Computed values

Calculations on Al₉Cu₄NiRu₂ [P4mm] with r²SCAN yield an elastic tensor component C33 of 169.4 GPa, an elastic tensor component C44 of 81.55 GPa, a ν_H of 0.364, a longitudinal sound velocity v_l (polycrystalline) of 5.893 km/s, a speed of sound (shear waves, polycrystal) of 2.727 km/s and a Debye temperature from elastic constants of 386.8 K.